According to rVV10, Fe substituting for W (site 1 of 2) in NbW3Se8 in Imm2 (1 in 6) has a density of electronic states g(E) within roughly 0.4 eV on either side of the Fermi level of 0.157 states/eV per atom.
According to PBEsol, orthorhombic Ca5MgZn2 in Fmmm has a density of electronic states g(E) within roughly 0.4 eV on either side of the Fermi level of 0.976 states/eV per atom.